Simulation summary

We ran r2SCAN+rVV10 on ordered K₂PbSTe₀.₅Se₀.₅ in Pm (remark: doubtful: it includes the strain energy of another functional's geometry) and found that its energy of mixing from K2PbSSe and K2PbSTe in the P21/m structure is 2.723 meV/atom.